Relaxed structures from a DFT study of C on Al's site next to F on O's site in Al2O3 (R-3c)

They can include metastable forms, forms that only their symmetry keeps from distorting, and reference structures, such as a clean host or a free molecule. Many lattices were held, and may come from another functional. Learned potentials proposed many of the starting structures, and made any amorphous part.

A supercell with the defect (31 Al, 1 C, 1 F and 47 O atoms, charge +3, net moment 1 μB), relaxed in r2SCAN:
80
Lattice="4.7596 8.2438 0 9.5191 0 0 4.7596 -2.7479 -8.6642" pbc="T T T"
Al 14.206 0.085 -8.462
Al 11.871 4.04 -8.487
Al 9.517 0 -8.43
Al 16.663 4.114 -8.424
O 5.56 -1.411 -7.8
O 7.839 -0.084 -7.735
F 12.718 5.49 -7.665
O 12.589 -0.115 -7.578
O 10.241 1.504 -7.583
O 12.833 2.739 -7.585
O 8.091 2.775 -7.578
O 15.024 3.967 -7.573
O 17.33 5.612 -7.56
O 10.368 -1.389 -7.528
O 15.026 1.438 -7.544
O 10.291 4.064 -7.537
Al 7.22 1.345 -6.833
Al 9.453 5.516 -6.784
Al 11.887 1.381 -6.746
Al 14.33 5.413 -6.741
Al 14.296 2.695 -6.257
Al 9.542 2.762 -6.259
Al 11.871 -1.35 -6.246
O 11.255 5.751 -5.475
O 4.061 -1.508 -5.431
C 7.149 -1.369 -5.449
O 8.446 -1.38 -5.425
O 6.496 -0.247 -5.424
O 11.137 0.118 -5.406
O 13.368 1.338 -5.415
O 8.573 1.364 -5.423
O 6.434 2.549 -5.408
O 11.192 2.657 -5.416
O 8.85 4.282 -5.408
O 13.57 4.262 -5.429
O 15.67 5.526 -5.387
Al 7.142 4.108 -4.59
Al 4.699 -0.033 -4.523
Al 9.521 0.081 -4.523
Al 11.97 4.081 -4.539
Al 11.904 1.374 -4.093
Al 7.189 1.449 -4.018
Al 14.331 5.412 -3.979
Al 9.421 5.504 -4.008
O 3.291 -0.014 -3.256
O 5.513 1.213 -3.295
O 12.645 2.858 -3.26
O 10.475 4.18 -3.323
O 7.805 5.388 -3.253
O 12.655 5.399 -3.252
O 14.966 6.988 -3.282
O 8.05 0.027 -3.233
O 10.249 1.276 -3.24
O 7.918 2.895 -3.236
O 5.71 4.049 -3.25
O 10.24 6.954 -3.246
Al 4.764 2.696 -2.402
Al 9.575 2.799 -2.441
Al 7.115 6.883 -2.418
Al 11.9 6.88 -2.365
Al 4.753 -0.027 -1.905
Al 9.524 0.001 -1.902
Al 7.128 4.11 -1.908
Al 11.931 4.147 -1.92
O 10.949 2.798 -1.151
O 1.67 -0.1 -1.072
O 6.398 -0.123 -1.069
O 4.03 1.46 -1.105
O 6.219 2.717 -1.08
O 4.056 4.011 -1.115
O 8.79 4.033 -1.096
O 6.38 5.608 -1.1
O 11.183 5.607 -1.077
O 8.584 6.85 -1.09
O 13.363 6.883 -1.069
O 8.792 1.475 -1.045
Al 2.361 1.479 -0.303
Al 7.106 1.357 -0.215
Al 4.742 5.482 -0.245
Al 9.529 5.511 -0.247

A supercell with the defect (31 Al, 1 C, 1 F and 47 O atoms, charge +3, net moment 1 μB), relaxed in HSE06:
80
Lattice="4.7596 8.2438 0 9.5191 0 0 4.7596 -2.7479 -8.6642" pbc="T T T"
Al 14.19 0.1 -8.472
Al 11.869 4.041 -8.484
Al 9.514 0.004 -8.429
Al 16.663 4.112 -8.426
O 5.542 -1.414 -7.796
O 7.845 -0.096 -7.736
F 12.721 5.485 -7.662
O 12.585 -0.113 -7.577
O 10.243 1.507 -7.584
O 12.834 2.738 -7.587
O 8.092 2.772 -7.581
O 15.025 3.964 -7.574
O 17.326 5.61 -7.56
O 10.368 -1.39 -7.53
O 15.027 1.433 -7.546
O 10.288 4.066 -7.535
Al 7.227 1.333 -6.845
Al 9.43 5.492 -6.767
Al 11.887 1.383 -6.747
Al 14.334 5.409 -6.743
Al 14.3 2.691 -6.256
Al 9.542 2.753 -6.259
Al 11.865 -1.346 -6.247
O 11.258 5.751 -5.472
O 4.06 -1.513 -5.432
C 7.15 -1.375 -5.444
O 8.44 -1.386 -5.412
O 6.497 -0.26 -5.429
O 11.135 0.118 -5.404
O 13.369 1.336 -5.417
O 8.573 1.36 -5.424
O 6.435 2.546 -5.41
O 11.192 2.657 -5.416
O 8.847 4.275 -5.405
O 13.573 4.259 -5.429
O 15.669 5.527 -5.388
Al 7.138 4.105 -4.59
Al 4.698 -0.036 -4.525
Al 9.519 0.08 -4.518
Al 11.972 4.08 -4.539
Al 11.903 1.374 -4.093
Al 7.188 1.45 -4.019
Al 14.329 5.415 -3.978
Al 9.421 5.502 -3.999
O 3.291 -0.014 -3.258
O 5.513 1.212 -3.3
O 12.645 2.857 -3.261
O 5.711 4.051 -3.253
O 10.475 4.178 -3.322
O 7.802 5.39 -3.253
O 12.655 5.398 -3.251
O 14.964 6.99 -3.278
O 8.05 0.031 -3.231
O 10.25 1.276 -3.239
O 7.916 2.897 -3.239
O 10.239 6.954 -3.246
Al 4.766 2.699 -2.405
Al 9.572 2.796 -2.442
Al 7.114 6.887 -2.418
Al 11.903 6.882 -2.367
Al 4.756 -0.026 -1.908
Al 9.522 0.01 -1.893
Al 7.125 4.113 -1.91
Al 11.934 4.149 -1.919
O 1.67 -0.089 -1.063
O 6.399 -0.122 -1.07
O 4.038 1.462 -1.114
O 6.22 2.72 -1.081
O 10.949 2.801 -1.149
O 4.06 4.013 -1.123
O 8.789 4.041 -1.101
O 6.379 5.614 -1.099
O 11.183 5.609 -1.079
O 8.582 6.854 -1.092
O 13.362 6.885 -1.068
O 8.801 1.481 -1.032
Al 2.381 1.49 -0.319
Al 4.739 5.481 -0.251
Al 9.529 5.518 -0.25
Al 7.109 1.359 -0.222

A supercell with the defect (31 Al, 1 C, 1 F and 47 O atoms, charge +3, net moment 1 μB), relaxed in PBEsol:
80
Lattice="4.7596 8.2438 0 9.5191 0 0 4.7596 -2.7479 -8.6642" pbc="T T T"
Al 11.875 4.037 -8.491
Al 9.555 -0.007 -8.431
Al 14.232 0.045 -8.449
Al 16.66 4.121 -8.42
O 5.618 -1.402 -7.767
O 7.852 -0.039 -7.76
F 12.715 5.509 -7.668
O 12.595 -0.12 -7.582
O 10.245 1.506 -7.582
O 12.834 2.742 -7.581
O 8.093 2.787 -7.57
O 15.021 3.969 -7.569
O 17.34 5.618 -7.566
O 10.373 -1.389 -7.524
O 15.025 1.444 -7.544
O 10.297 4.061 -7.539
Al 7.206 1.376 -6.813
Al 9.488 5.553 -6.81
Al 11.893 1.377 -6.748
Al 14.328 5.419 -6.738
Al 14.287 2.702 -6.255
Al 9.546 2.773 -6.251
Al 11.883 -1.354 -6.247
O 8.45 -1.373 -5.455
O 11.253 5.755 -5.454
O 4.062 -1.504 -5.428
C 7.146 -1.364 -5.449
O 6.501 -0.234 -5.424
O 11.141 0.118 -5.41
O 13.367 1.342 -5.413
O 8.572 1.369 -5.426
O 6.429 2.55 -5.408
O 11.194 2.657 -5.414
O 8.857 4.292 -5.412
O 13.567 4.268 -5.426
O 15.672 5.524 -5.386
Al 7.15 4.11 -4.597
Al 4.7 -0.032 -4.527
Al 9.523 0.077 -4.531
Al 11.963 4.085 -4.539
Al 11.901 1.374 -4.089
Al 7.187 1.444 -4.014
Al 14.331 5.409 -3.977
Al 9.423 5.504 -4.014
O 3.293 -0.012 -3.253
O 5.512 1.209 -3.294
O 12.642 2.86 -3.253
O 10.473 4.177 -3.316
O 7.799 5.386 -3.255
O 14.961 6.988 -3.289
O 8.048 0.018 -3.244
O 10.247 1.273 -3.245
O 7.911 2.902 -3.248
O 5.7 4.043 -3.24
O 12.656 5.397 -3.247
O 10.239 6.955 -3.246
Al 4.759 2.68 -2.407
Al 9.558 2.788 -2.43
Al 7.109 6.882 -2.425
Al 11.898 6.879 -2.367
Al 4.747 -0.033 -1.899
Al 9.519 0.009 -1.9
Al 7.13 4.109 -1.907
Al 11.912 4.143 -1.922
O 1.669 -0.114 -1.083
O 6.396 -0.124 -1.068
O 4.025 1.459 -1.094
O 8.775 1.491 -1.088
O 6.213 2.716 -1.082
O 10.949 2.791 -1.148
O 4.038 4.008 -1.091
O 8.79 4.025 -1.093
O 6.373 5.602 -1.102
O 11.184 5.607 -1.074
O 8.581 6.841 -1.088
O 13.36 6.884 -1.068
Al 2.337 1.456 -0.293
Al 7.127 1.356 -0.232
Al 4.743 5.499 -0.23
Al 9.53 5.495 -0.246

A supercell with the defect (31 Al, 1 C, 1 F and 47 O atoms, charge +3, net moment 1 μB), relaxed in RPBE:
80
Lattice="4.7596 8.2438 0 9.5191 0 0 4.7596 -2.7479 -8.6642" pbc="T T T"
Al 11.874 4.036 -8.491
Al 9.554 -0.006 -8.431
Al 14.231 0.046 -8.449
Al 16.66 4.121 -8.42
O 5.616 -1.401 -7.763
O 7.854 -0.041 -7.755
F 12.714 5.509 -7.665
O 12.597 -0.117 -7.581
O 10.247 1.503 -7.582
O 12.83 2.742 -7.58
O 8.089 2.786 -7.569
O 15.023 3.972 -7.568
O 17.341 5.614 -7.564
O 10.368 -1.389 -7.524
O 15.027 1.439 -7.542
O 10.3 4.065 -7.538
Al 7.206 1.374 -6.812
Al 9.487 5.551 -6.807
Al 11.893 1.377 -6.748
Al 14.329 5.419 -6.736
Al 14.288 2.702 -6.254
Al 9.545 2.772 -6.25
Al 11.883 -1.354 -6.246
C 7.146 -1.364 -5.454
O 8.453 -1.372 -5.461
O 11.252 5.75 -5.462
O 4.06 -1.501 -5.429
O 6.497 -0.232 -5.434
O 11.138 0.114 -5.41
O 13.372 1.342 -5.413
O 8.576 1.368 -5.426
O 6.428 2.554 -5.407
O 11.192 2.661 -5.414
O 8.854 4.288 -5.411
O 13.565 4.264 -5.426
O 15.677 5.524 -5.386
Al 7.15 4.11 -4.598
Al 4.7 -0.032 -4.527
Al 9.523 0.077 -4.53
Al 11.963 4.085 -4.538
Al 11.901 1.374 -4.089
Al 7.188 1.445 -4.013
Al 14.332 5.408 -3.976
Al 9.422 5.504 -4.014
O 3.288 -0.012 -3.253
O 5.514 1.212 -3.295
O 12.645 2.856 -3.254
O 10.469 4.177 -3.317
O 7.8 5.39 -3.255
O 14.962 6.985 -3.29
O 8.044 0.018 -3.244
O 10.249 1.277 -3.245
O 7.914 2.9 -3.248
O 5.697 4.041 -3.241
O 12.658 5.401 -3.247
O 10.241 6.952 -3.246
Al 4.76 2.68 -2.406
Al 9.56 2.789 -2.43
Al 7.108 6.883 -2.425
Al 11.898 6.879 -2.367
Al 4.747 -0.033 -1.898
Al 9.519 0.01 -1.9
Al 7.13 4.109 -1.907
Al 11.914 4.143 -1.922
O 1.667 -0.109 -1.083
O 6.394 -0.121 -1.068
O 4.023 1.456 -1.094
O 8.773 1.487 -1.086
O 6.217 2.716 -1.081
O 10.953 2.791 -1.147
O 4.038 4.012 -1.092
O 8.789 4.029 -1.092
O 6.37 5.599 -1.102
O 11.182 5.603 -1.074
O 8.584 6.841 -1.088
O 13.364 6.885 -1.068
Al 2.338 1.456 -0.292
Al 7.127 1.356 -0.231
Al 4.742 5.498 -0.23
Al 9.53 5.495 -0.245
